Calculated properties

## reactant complex of the gas-phase ligand exchange Ru(CH2CHCH2)2(cod) + AlCl3 → Ru(CH2CHCH2)(cod)Cl + Al(CH2CHCH2)Cl2, singlet; cod: 1,5-cyclooctadiene
ωB97X-D3(BJ) results
Al–C separation for the bond created by the reaction: 2.20 Å
Al-C Mayer bond order (bond formed by the reaction): 0.59

## homogeneous gas reaction in which AlH(CH$_{3}$)$_{2}$ and SnCl$_{4}$ swap ligands to yield AlH(CH$_{3}$)Cl and Sn(CH$_{3}$)Cl$_{3}$
ωB97X-D3(BJ) results
reacting Al-C bond length in reactant 1: 1.95 Å
Mayer bond index for the Al-C bond that reacts in the first reactant: 1.06
Hirshfeld stockholder charge of the first reactant's aluminum atom: 0.55 e
reacting Sn-Cl bond distance in reactant 2: 2.28 Å
second-reactant Mayer bond order for the Sn–Cl bond that undergoes reaction: 1.04
q$_{Hirshfeld}$(Sn) in reactant 2: 0.56 e

## product complex of the gas-phase ligand exchange Ga(CH3)3 + Al(N(CH3)2)3 → Ga(N(CH3)2)(CH3)2 + Al(N(CH3)2)2(CH3), singlet
ωB97X-D3(BJ) results
Al–C separation for the bond created by the reaction: 1.97 Å
Al-C Mayer bond order (bond formed by the reaction): 1.20

## the reactant complex of the gas-phase insertion AlH(CH3)2 + GeH2 → AlH(GeH2CH3)(CH3), singlet
ωB97X-D3(BJ) results
Al-C bond length (bond that breaks during the reaction): 1.95 Å
Mayer bond order of the reaction's scissile Al–C bond: 1.08
Al–Ge separation for the bond created by the reaction: 2.65 Å
Al-Ge Mayer bond order (bond formed by the reaction): 0.48
Ge–C separation for the bond created by the reaction: 3.93 Å
Ge-C Mayer bond order (bond formed by the reaction): 0.00

## the transition state of the gas-phase ligand exchange Ti(CH3)2Cp2 + AlH3 → TiH(CH3)2Cp + AlH2Cp, singlet path, step 1 of 2
ωB97X-D3(BJ) results
Al–C separation for the bond created by the reaction: 2.37 Å
Al-C Mayer bond order (bond formed by the reaction): 0.32

## intermediate of the gas-phase ligand exchange Hf(N(CH3)2)3Cp + AlH3 → HfH(N(CH3)2)3 + AlH2Cp, singlet, with both the old and the new bonds
ωB97X-D3(BJ) results
Al–C separation for the bond created by the reaction: 2.15 Å
Al-C Mayer bond order (bond formed by the reaction): 0.68